Q: What does r²SCAN0 give for KMnBiCl6 (P312)?
A: The theoretical electronic band gap is 5.69 eV.